RhCo$_{4}$Ga$_{5}$ [P4/mmm], (110)-oriented surface, 6.1 Å film
functional: PBEsol
electron work function: 4.90 eV

Ta$_{2}$MoAlN$_{2}$ [P2$_{1}$/m], $\mathrm{Al_{Ta}}^{×}$ defect (site 2 of 2), 24-atom cell, from the pure elements
functional: r²SCAN+SOC
E$_{form}$: 0.11 eV

CrClBr$_{2}$ [C2/m]
functional: r²SCAN+rVV10+SOC
computed VBM–CBM gap: 1.94 eV

Mg$_{4}$IrPtIn$_{2}$ [P$\bar{6}$m2], (11$\bar{2}$0)-oriented surface, 11.5 Å film
functional: HSE12
computed VBM–CBM gap: 0.00 eV

ordered Hf$_{0.5}$Ti$_{0.5}$As$_{0.5}$P$_{0.5}$ [P$\bar{3}$m1], (11$\bar{2}$0)-oriented surface, 3.6 Å film
functional: PBEsol
computed VBM–CBM gap: 0.00 eV

ordered Hf$_{0.5}$Ti$_{0.5}$S$_{0.5}$Se$_{1.5}$, $\mathrm{Ga_{Ti}}$ defect in a sheet, 1 in 6
functional: r2SCAN
electron work function: 6.14 eV

TiNbMoZn [P4mm], (110)-oriented surface, 4.6 Å film
functional: r2SCAN
mean nearest-neighbor separation: 2.565 Å
slab thickness between the outermost nuclei: 2.441 Å
shortest interatomic distance d$_{min}$: 2.509 Å

Co$_{3}$Si [P6$_{3}$/mmc]
functional: rev-vdW-DF2
density of states N(E) averaged over approximately E$_{F}$ ± 0.4 eV: 1.313 states/eV per atom

Pd$_{8}$Ga$_{2}$Ge [Immm], (010)-oriented surface, 10.5 Å film
functional: HSEsol
computed VBM–CBM gap: 0.00 eV

ZrCuSiAs-type LaZnAsO, $\mathrm{Cu_{Zn}}$ defect, 1 in 8
functional: LDA
computed largest spacing between adjacent energy levels near the Fermi level: 0.556 eV
computed gap between the highest occupied and lowest unoccupied levels: 0.000 eV
measured: undoped LaZnAsO (P4/nmm): optical gap = 1.5 eV (direct allowed; weak absorption tail below 3 eV, assigned with bulk data and calculations, optical absorption)

In$_{2}$SnBr$_{2}$I$_{2}$ [C2/m], (001)-oriented surface, 15.0 Å film
functional: HSE06
computed smallest direct gap: 2.036 eV

Sc$_{2}$Pd$_{2}$Pb [P4/mbm]
functional: PBEsol
computed VBM–CBM gap: 0.00 eV

MgZr2Mo [P4/mmm], (110) surface, 4.8 Å film
functional: mBEEF
density of states N(E) averaged over approximately E$_{F}$ ± 0.2 eV: 0.959 states/eV per atom

MgAs$_{2}$P$_{2}$ [P2$_{1}$/c]
functional: HSE06
computed VBM–CBM gap: 0.79 eV

Cd4Al6O12S [I-43m], neutral O vacancy, 46-atom cell, from the pure elements
functional: SevenNet-l3i5 (machine-learned potential)
E$_{form}$: 5.78 eV

Pt$_{2}$B [P6$_{3}$/mmc], $\mathrm{F_{B}}$ defect, 1 in 8
functional: PBEsol
substitution energy E$_{sub}$: 1.33 eV

TiAsS$_{4}$ [P2/m], 2D sheet, 2 layers
functional: r²SCAN+D3(BJ)
mean nearest-neighbor separation: 2.412 Å
geometric thickness (center to center of the outermost atoms): 8.583 Å
mean interlayer d-spacing: 5.784 Å

TaOI$_{2}$ [C2/m], 2D sheet, 2 layers
functional: r²SCAN+rVV10
CBM depth below vacuum: 4.04 eV

Ba$_{2}$AuO$_{2}$Br [R$\bar{3}$m], (11$\bar{2}$0)-oriented surface, 8.6 Å film
functional: r2SCAN
CBM depth below vacuum: 1.13 eV

InSiTe$_{3}$ [P$\bar{3}$1m], $\mathrm{Ga_{Te}}$ defect, 1 in 18
functional: LDA
remark: doubtful: it includes the strain energy of another functional's geometry
substitution energy E$_{sub}$: 1.43 eV

CsGdTe$_{4}$ [P4/nbm], $\mathrm{Va_{Gd}}^{×}$ defect, 24-atom cell
functional: PBEsol
average displacement of first-nearest-neighbor atoms away from the defect site: -0.015 Å
largest displacement of a host atom: 0.107 Å

CaPb$_{2}$Br$_{6}$, $\mathrm{Pb_{Br}}^{×}$ defect (next to 3 Pb) in a sheet, 27-atom cell
functional: r2SCAN
remark: doubtful
CBM depth below vacuum: 4.46 eV

Zr2Nb2CN3 [R3m]
functional: SevenNet-0 (machine-learned potential)
C44: 121.2 GPa
Hill-averaged Poisson ratio: 0.351
polycrystalline longitudinal sound velocity: 7.250 km/s
v$_{t}$ (polycrystal): 3.474 km/s
elastic Debye temperature θ$_{D}$: 511.4 K

LiRuO$_{3}$ [R3c], (11$\bar{2}$0)-oriented surface, 7.5 Å film
functional: PBEsol
density of states N(E) averaged over approximately E$_{F}$ ± 0.2 eV: 0.528 states/eV per atom